Computed values

tetragonal Cd3F2Br4 (#139) was studied in PET-MAD-S 1.6 (machine-learned potential), where its modulus of rigidity (Hill average) equals 8.57 GPa, its Hill-averaged Young's modulus equals 23.52 GPa, its elastic constant C11 equals 44.53 GPa, its elastic constant C12 equals 22.50 GPa, its elastic constant C13 equals 11.78 GPa and its elastic constant C33 equals 105.2 GPa.